[r2SCAN on r2SCAN+rVV10 geometries] amorphous SiO2 with 4.1 Si-CH3 per nm², O atom (in O2; bonded to O, and to Si of the surface) of reacted O3 (split into CH3O (with CH3 from the slab, with no bond to the surface) and O2 (on C and Si)), coverage 0.69 per nm² (remark: one small patch, and a learned potential made the glass; other products may be lower): ground-state Bader charge of O = -0.84 e, final-state Bader charge of O, including the core-hole charge = -0.46 e, adsorbate Bader electron gain in the core-hole state (overstates charge transfer) = 0.24
[r2SCAN on r2SCAN+rVV10 geometries] amorphous Al2O3 surface with F at an areal density of 7.2 atoms/nm², surface O atom (bonded to 3 Al, and to Zr of the adsorbate; 1.7 Å below the adsorbate-free surface's top heavy atom) beside intact adsorbed ZrCl4, coverage = 0.90/nm2 (remark: one small patch, and a learned potential made the glass; the surface is metastable, as it has a lower form; a bond of the surface opens): ground-state Bader charge of O = -1.63 e, final-state Bader charge of O, including the core-hole charge = -0.95 e
[r2SCAN on r2SCAN+rVV10 geometries] Si0.5Ge0.5(100) with OH and H coadsorbed at the Si and Ge sites, respectively, of every dimer, on alternate sides of the row, surface O atom (bonded to H and Si, and to In of the adsorbate; level with the adsorbate-free surface's top heavy atom) beside reacted InMe3 (split into C2H6In (on Ge and O) and CH3 (on Si)), coverage = 0.82/nm2 (remark: one random arrangement of the alloy; other products may be lower): ground-state Bader charge of O = -1.47 e, final-state Bader charge of O, including the core-hole charge = -0.91 e
[DFT (r2SCAN)] rutile tin dioxide, complex of a F substitutional on O and a Ga substitutional on Sn, charge 0, atom: O with 1 Ga at 2.00 Å and 2 Sn at 2.05 to 2.06 Å, 2.0 Å from the defect: ground-state Bader charge of O = -1.28 e, change in O Bader charge relative to the perfect crystal = 0.01 e
[r2SCAN on r2SCAN+rVV10 geometries] hydroxylated (-111) surface of monoclinic HfO2 with 2.3 terminal and 2.3 bridging OH groups per nm², surface O atom (bonded to 3 Hf, and to Si of the adsorbate; 1.3 Å below the adsorbate-free surface's top heavy atom) beside the adsorbed product of the step O-H* + Si(OEt)4 → O-Si(OEt)3* + EtOH, coverage = 0.76/nm2 (remark: the product may have lower forms): ground-state Bader charge of O = -1.44 e, final-state Bader charge of O, including the core-hole charge = -0.87 e
[DFT (r2SCAN)] m-zirconia, complex of the O self-interstitial and the O self-interstitial, charge +2, atom: O with 2 O at 1.46 to 1.50 Å and 2 Zr at 2.31 to 2.55 Å, part of the defect: ground-state Bader charge of O = -0.17 e
[r2SCAN on r2SCAN+rVV10 geometries] bixbyite-phase Y2O3(111) after hydroxylation, with 3.1 OH/nm² in bridging positions, surface O atom (bonded to 3 Y, and to Si of the adsorbate; level with the adsorbate-free surface's top heavy atom) beside the adsorbed product of the step O-H* + SiMe3(NMe2) → O-SiMe3* + HNMe2, coverage = 0.52/nm2 (remark: the product may have lower forms): ground-state Bader charge of O = -1.59 e, final-state Bader charge of O, including the core-hole charge = -0.91 e
[r2SCAN on r2SCAN+rVV10 geometries] p(2×2)-O/Ir(111) (0.25 ML, fcc hollow), O atom (bonded to C; accepting an H bond from O) of intact adsorbed acetylacetone (enol), coverage = 0.98/nm2 (remark: a bond of the surface opens): ground-state Bader charge of O = -1.17 e, final-state Bader charge of O, including the core-hole charge = -0.73 e, adsorbate Bader electron gain in the core-hole state (overstates charge transfer) = 0.65